Calculated properties

r2SCAN+U gives NiCo(TeO3)2 (C2) a hole mass (at 9° from the normal to the ab plane) of 1.4 m_e, a hole mass (along b) of 3.7 m_e and a hole mass (at 9° from a) of 5.5 m_e.
r²SCAN gives W2CrFe3 (R-3m) a nearest neighbours (Fe–Fe) of 2.37 Å, a nearest neighbours (Cr–Fe) of 2.38 Å and a nearest neighbours (W–Fe) of 2.77 Å.